Computed values

H/Si(100)-(2×1) at 1 ML coverage (one H on each dimerized Si), band of the rock of CH3 bonded to Si (the highest in wavenumber of 3 such; 3 modes per cell) at the reacting site after the step Si-H* + SiMe3Cl → Si-SiMe3* + HCl, 1.2 nm² cell
functional: rev-vdW-DF2
remark: not checked against measurements; the product may have lower forms
infrared intensity (per cell, field normal to the surface): 72 km/mol

(0001) surface of β-Si₃N₄ bearing 6.0 NH₂ and 6.0 NH per square nanometer, band of the N-H stretch of weakly hydrogen-bonded NH bonded to two Si (one mode per cell) at the reacting site before the step N-H* + SiMe2(NMe2)2 → N-SiMe2(NMe2)* + HNMe2, 1.5 nm² cell
functional: PBEsol
remark: not checked against measurements; rough, from few k-points
infrared intensity (per cell, summed over both in-plane directions): 430 km/mol

α-cristobalite SiO₂(101) at a coverage of 4.9 NH₂ nm⁻², band of the wag of NH2 bonded to Hf and Si (one mode per cell) at the reacting site after the step N-H* + Hf(NEtMe)4 → N-Hf(NEtMe)3* + HNEtMe, 1.6 nm² cell
functional: PBEsol
remark: not checked against measurements; one of several forms of this termination; the product may have lower forms; rough, from few k-points
infrared intensity (per cell, summed over both in-plane directions): 180 km/mol

clean Si0.5Ge0.5(001)-2×1, band of the antisymmetric Si-Cl stretch of Cl bonded to Si (one mode per cell) at the reacting site after the step SiH2Cl2(g) → SiHCl2* + H* (at the two atoms of one dimer (bare Si and bare Si)), 2.5 nm² cell
functional: rev-vdW-DF2
remark: not checked against measurements; the product may have lower forms
infrared intensity (per cell, field normal to the surface): 3.9 km/mol

AlN(10-10) surface with each top-layer Al capped by one NH₂ and each top-layer N by one H, band of the Al-N stretch of NH2 bonded to Al (mixed with the motion of the slab's own bonds; 2 modes per cell) at the reacting site before the step N-H* + HfCl4 → N-HfCl3* + HCl, 0.9 nm² cell
functional: rev-vdW-DF2
remark: not checked against measurements
infrared intensity (per cell, field normal to the surface): 0.2 km/mol

hydroxylated monoclinic HfO₂(-111) slab carrying 2.3 bridging and 2.3 terminal OH groups per square nanometer, band of the N-H stretch of NH bonded to C and Hf (one mode per cell) at the reacting site after the step OH* + aniline → NHPh* + H2O, 1.3 nm² cell
functional: r2SCAN+rVV10
remark: not checked against measurements; the product may have lower forms
infrared intensity (per cell, field normal to the surface): 1.4 km/mol

germanium (001) (clean, 2x1 reconstruction), band of the rock of SiH3 bonded to Si (2 modes per cell) at the reacting site after the step Si2H6(g) → Si2H5* + H* (at neighbouring atoms of two dimers in one row (bare Ge and bare Ge)), 2.6 nm² cell
functional: PBEsol
remark: not checked against measurements; the product may have lower forms; rough, from few k-points
infrared intensity (per cell, summed over both in-plane directions): 110 km/mol

clean GaN(0001)-2×2 with Ga adatoms, band of the bend of GaH bonded to three N (mixed with the wag of H bonded to two Ga; 2 modes per cell) at the reacting site after the step H2(g) → H* + H* (at an adatom and the nearest rest atom (bare Ga and bare Ga)), 1.0 nm² cell
functional: PBEsol
remark: not checked against measurements; the product may have lower forms; less sure, as it couples to atoms that were held; rough, from few k-points
infrared intensity (per cell, summed over both in-plane directions): 840 km/mol

amorphous Al₂O₃ surface carrying 7.2 × 10¹⁴ OH/cm², band of the Al-O stretch of OH bonded to Al (the highest in wavenumber of 3 such; one mode per cell), 1.1 nm² cell
functional: PBEsol
remark: not checked against measurements; one small patch, and a learned potential made the glass; rough, from few k-points
infrared intensity (per cell, summed over both in-plane directions): 40 km/mol

uncovered (111) face of aluminum, band of the symmetric Hf-Cl stretch of Cl bonded to Hf (one mode per cell) at the reacting site after the step HfCl4 → HfCl3* + Cl*, 1.1 nm² cell
functional: PBEsol
remark: not checked against measurements; the product may have lower forms
infrared intensity (per cell, field normal to the surface): 11 km/mol